Computed values

Nickel replacing titanium in rutile (TiO₂) (charge +2, spin 1, about Cs symmetry, nucleus: Ni with 6 O at 1.85 to 1.87 Å, part of the defect, 1.86 Å from the atom with the most spin) was studied in r2SCAN on HSE06 geometries (remark: a lower, rearranged state exists; the ground state is unsure), where its Voronoi spin population of the atom equals 0.033 electrons. Within r2SCAN+rVV10, polar orthorhombic (Pca21) HfO2 with Y on 3.12% of the cation sites and P on 3.12% of the cation sites (stress-free, one quasi-random Hf30YPO64 cell) (remark: not checked against measurements) is found to have a mean optical dielectric constant of 4.64. The yttrium–hydrogen complex (Y_{Hf}–Hᵢ) in monoclinic HfO₂ [P2₁/c] (charge -1, spin 1/2, about C1 symmetry, nucleus: Hf with 7 O at 2.05 to 2.23 Å, 3.34 Å from the atom with the most spin) was studied in HSE06 (remark: this charge is never the stable one), where its Voronoi spin population of the atom equals 0.032 electrons, its Ns↑ − Ns↓ in the atom's PAW sphere equals 0.001 electrons and its d-projected spin magnetization within the atom's PAW sphere equals 0.030 electrons. Within r2SCAN on r2SCAN+rVV10 geometries, a free-standing (101) film of 8 cation layers cut from polar orthorhombic (Pca21) Hf0.5Zr0.5O2 (polar axis c, Hf and Zr in alternate planes, 1×2 cell, with 1 × (OH⁻ added on the positive face and H⁺ added on the negative face) per 74 Å² cell) (remark: not checked against measurements; includes the effect of the field from its faces' net charge; the bare film is only metastable) is found to have a ΔE_rxn per pair of charges added to the faces (clean-slab reference, H₂O consumed, exothermic if negative) of -3.628 eV. Al on Si's site next to a vacancy of O in ZrSiO4 [I41/amd] (charge +2, spin 1/2, about C1 symmetry, nucleus: O with 1 Si at 1.62 Å and 2 Zr at 2.18 to 2.28 Å, 2.45 Å from the atom with the most spin) was studied in r2SCAN on HSE06 geometries (remark: the sign means little, as η is near 1), where its ¹⁷O quadrupole coupling constant equals -2.52 MHz. Within PBEsol, the carbon–nitrogen complex (C_{Ge}–N_{Ge}) in α-Ge (at the measured lattice, charge -1, C3v symmetry, local vibrational mode: the highest of 3, 2-fold degenerate) (remark: the cell may be too small) is found to have a harmonic frequency calculated in the 64-atom host supercell with one k-point of 686 1/cm. Within harmonic transition-state theory on RPBE//rev-vdW-DF2, the reaction Ru(C6H6)(tmm)* → Ru(CH2C(CH)CH2)(C6H6)* + H* on Ru(0001) precovered with 3.1 tmm per nm² (1.59 nm² cell, tmm: trimethylenemethane) (remark: may be too fast, as any rise to the separated fragments isn't counted; the reactant is unbound in this method, so this means little) is found to have a log10 of the forward rate constant in s⁻¹ at 200 °C of -20.3, a log10 of the forward rate constant in s⁻¹ at 300 °C of -14.6 and a log10 of the forward rate constant in s⁻¹ at 400 °C of -10.6. Within HSE06 on r2SCAN geometries, a Ga atom (with a share of the trapped electrons; neighbours O at 1.89, 1.93 and 1.96 Å; nearest metal In at 2.77 Å; 1.69 Å from the defect) at an O vacancy with one H 3.2 Å away (charge -1; as H on metal; the missing O was bonded to 3 In and 1 Ga; the metals nearest to the vacant site are Ga at 1.7 Å, In at 1.8 Å, In at 2.5 Å, Ga at 3.6 Å and Ga at 3.7 Å) in indium gallium oxide (amorphous, 1 In per 1 Ga) (remark: such values missed their lab check; a learned potential made the glass; metals trap two of the electrons, and in HSE06 such forms are almost never as stable as charge +1) is found to have a ⁷¹Ga QCC (C_Q) of -27.6 MHz and an asymmetry parameter η of the electric field gradient tensor of 0.11. A1 (fcc) Cu as an ideal crystal (minimal cell that admits no slip, under tension along the (335) plane normal at 0 K, no transverse strain or shear, positive stress means tension) was studied in r2SCAN, where its normal stress at 18% strain equals 23.0 GPa, its normal stress at 21% strain equals 23.5 GPa, its normal stress at 22.5% strain equals 23.5 GPa, its normal stress at 23.25% strain equals 23.5 GPa, its normal stress at 24% strain equals 23.5 GPa and its normal stress at 27% strain equals 23.0 GPa. one Sn atom on free-standing monolayer 1H-MoTe2 with one Mo vacancy (at its deepest site) was studied in r2SCAN+rVV10, where its atom–sheet distance, measured from the sheet's mid-plane equals 0.00 angstrom, its electrons lost by Sn according to Bader charge analysis equals 0.86 e, its atomic moment of tin by Hirshfeld analysis equals 0.00 μ_B, its net magnetic moment (spin) equals 0.0 μ_B and its shortest Sn–Te distance d_min equals 2.89 angstrom. Within HSE06, an oxygen vacancy near the a-SiO₂/β-Ga₂O₃(-201) interface (2-coordinated site (all Si) in amorphous SiO₂, 3.1 Å away from interface 2) (remark: one site in one model) is found to have a net spin magnetic moment in charge state 0 of 0.00 μ_B and a shortest Si-Si distance across the vacancy in charge state 0 of 2.39 angstrom. Within RPBE-D3(0) on r2SCAN+rVV10 geometries, one F atom on free-standing monolayer h-BN with a four-atom hole (one N and its three neighbours) (remark: r2SCAN+rVV10 missed the one such barrier measured; bonds of the sheet break open; a lower site may be missing; only between two bound sites, not for getting free; leaving the opening costs more; partly strain, at r2SCAN+rVV10's lattice constant) is found to have an activation energy for crossing the sheet from the site where it lands of 0.79 eV. Within r2SCAN, molybdenum replacing aluminum in corundum (Al₂O₃) (spin magnetic moments of 0 and 1 μB in charge states +3 and +2, respectively) is found to have a configuration-coordinate difference ΔQ between the q = +3 and q = +2 equilibrium geometries of 1.15 amu^½ Å and a maximum atomic displacement between charge states +3 and +2 of 0.11 angstrom. Within r2SCAN, Sc on Ti's site in Ti2AlC [P63/mmc] (remark: not checked against measurements) is found to have a defect formation energy of dissolved Sc, chemical potentials fixed by bulk Sc and bulk Ti of 0.74 eV. Within rev-vdW-DF2, SiH₃ on the Si-precovered (14.5 atoms nm⁻²), Si-terminated tetragonal WSi₂(112) surface (lateral cell area: 1.24 nm²) (remark: the surface itself rearranges; the search may have missed a lower arrangement of the layer) is found to have a sum of net atomic Bader charges over the adsorbate of 0.09 e, a work-function difference between the surface with and without the adsorbate of 0.00 eV and a highest harmonic wavenumber of the adsorbate of 2160 1/cm. The reaction Zr(acac)2* + F* + Sn(acac)2(g) → Zr(acac)3* + SnF(acac)(g) at a top Zr atom (originally bonded to 6 F) on non-crystalline ZrF₄ (A = 1.39 nm² per surface cell) was studied in HSE06-D3(BJ)//r2SCAN+rVV10 (remark: not checked against measurements; a state may be metastable; crowded by its periodic images; one site of one small amorphous model), where its ligand uptake energy (negative = exothermic) equals 0.52 eV.